First-principles data

We ran r2SCAN+SOC on cubic K2TeCl6 and found that its m_h* (harmonic average over directions) is 1.722 m_e.
When a two-dimensional crystal of ordered HfSe1.5S0.5 (uniaxial Δa/a_0 = -0.8%, with a the shortest lattice vector) is calculated with revTPSS, the m_h* (harmonic average over directions) is 0.179 m_e.